Computed values

monoclinic Mn3FeP4 in Pm
functional: SevenNet-l3i5 (machine-learned potential)
formation energy: -0.65 eV atom⁻¹

PbSi3O8 in Cmmm
functional: MACE-MPA-0 (machine-learned potential)
formation energy: -2.16 eV atom⁻¹

hexagonal TaNbN2 in P-6m2
functional: DFT (PBE)
formation energy: -0.92 eV atom⁻¹

tetragonal SnWO5 in I4mm
functional: DFT (LDA)
remark: doubtful: it includes the strain energy of another functional's geometry
formation energy: -1.91 eV atom⁻¹

tetragonal CaPbTi2O6 in P4/mmm
functional: DFT (PBE)
remark: doubtful: it includes the strain energy of another functional's geometry
formation energy: -2.67 eV atom⁻¹

orthorhombic Sn4C3Ge in Amm2
functional: MS2
remark: doubtful: it includes the strain energy of another functional's geometry
formation energy: 0.80 eV atom⁻¹

rhombohedral NbMo in R-3m
functional: MACE-MPA-0 (machine-learned potential)
formation energy: -0.08 eV atom⁻¹

tetragonal Mn6AgAlC2 in P4/mmm
functional: DFT (PBE)
remark: doubtful: it includes the strain energy of another functional's geometry
formation energy: -0.06 eV atom⁻¹

hexagonal Hf3Si3N8 in P-6
functional: DFT (PBEsol)
remark: doubtful
formation energy: -1.18 eV atom⁻¹

PtIrSi in F-43m
functional: DFT (r2SCAN)
formation energy: -0.73 eV atom⁻¹

orthorhombic NiRu in Pmm2
functional: DFT (PBEsol)
formation energy: 0.10 eV atom⁻¹

hexagonal Au2VCS in P-6m2
functional: BLYP
formation energy: 0.50 eV atom⁻¹

tetragonal NbVC2 in P4/mmm
functional: DFT (PBEsol)
formation energy: -0.50 eV atom⁻¹

orthorhombic CdMgZn2Se2Te2 in Cmm2
functional: DFT (r2SCAN)
formation energy: -0.80 eV atom⁻¹

monoclinic lanthanum scandium oxide in P21/m
functional: PW91
remark: doubtful: it includes the strain energy of another functional's geometry
formation energy: -3.60 eV atom⁻¹

monoclinic MoW3Si8 in C2/m
functional: MACE-MPA-0 (machine-learned potential)
formation energy: -0.40 eV atom⁻¹